Simulation summary

According to GFN1-xTB (tight binding), rhombohedral IrCo2NiSi8 (space group R3m) has a cell volume per atom of 14.7 A^3/atom. At the DFT (PBE) level, GeSi2C3 (space group P63mc) (-2.4% biaxial strain in the (11-20) plane) shows a cell volume per atom of 10.6 A^3/atom. According to MACE-MPA-0 (machine-learned potential), monoclinic GeSi2N4 (space group Cc) (-2% biaxial strain in the (001) plane) has a cell volume per atom of 10.1 A^3/atom. According to EAM (force field), monoclinic NiCu (space group C2/m) (-1.2% uniaxial strain along [010]) has a cell volume per atom of 11.3 A^3/atom.